Simulation summary

Calculations on the reaction iPr-dad* + O* → CH3CH(CH3)NCHCHNC(CH3)CH3* + OH* on Ni(111) (iPr-dad: 1,4-diisopropyl-1,4-diazabutadiene) with harmonic transition-state theory on rev-vdW-DF2 (remark: this method missed its lab check on barriers) yield a log10 of the forward rate coefficient in s⁻¹ per surface site at 200 °C, for unit coverages of the reactants of 3.9, a log10 of the forward rate coefficient in s⁻¹ per surface site at 300 °C, for unit coverages of the reactants of 5.6, a log10 of the forward rate coefficient in s⁻¹ per surface site at 400 °C, for unit coverages of the reactants of 6.8 and a 300 °C reverse rate constant per site at unit coverages, log10(k/s⁻¹) of 4.6. Calculations on the band of the Si-H stretch of SiH bonded to three Si (one mode per cell) at the reacting site after the step PH3(g) → PH2* + H* (at the two atoms of one dimer (bare Si and bare Si)) on clean Si$_{0.75}$Ge$_{0.25}$(001) with the 2×1 reconstruction (simulation cell of 2.4 nm²) with PBEsol (remark: not checked against measurements; the product may have lower forms) yield an IR intensity per cell from the dynamic dipole normal to the surface of 9.2 km/mol. Calculations on Zn on Mg's site in MgO (Fm-3m) (net spin 1 μB at charge +1 and 0 μB at charge 0) with HISS + one-dimensional multiphonon theory with HSE06 coupling (remark: such values missed their lab check badly, and real capture can be far faster) yield a direct multiphonon hole capture cross-section at 300 K, charge state 0 of 9.2e-18 cm². With G0W0@ωB97X-D3(BJ)//ωB97X-D3(BJ), we obtain for gaseous SiFBr3 (name: tribromofluorosilane) (remark: not checked against measurements) a binding energy of occupied level 9, counted from the highest, with levels of like energy grouped of 24.7 eV, a binding energy of occupied level 10, counted from the highest, with levels of like energy grouped of 25.7 eV and a binding energy of occupied level 11, counted from the highest, with levels of like energy grouped of 38.0 eV.